r2SCAN+rVV10 run on Ga2S2Te (space group I41md) finished: mean atomic volume = 25 Å³/atom
r²SCAN run on Hf2CuPd (space group P4mm), 1 + 1 superlattice finished: mass per unit volume = 12.59 g/cc, average nearest-neighbor distance = 2.749 Å, cell parameter a = 3.322 Å, c = 6.297 Å, average distance d_avg from Pd to the 14 nearest atoms = 2.975 Å, average distance d_avg from Cu to the 14 nearest atoms = 2.965 Å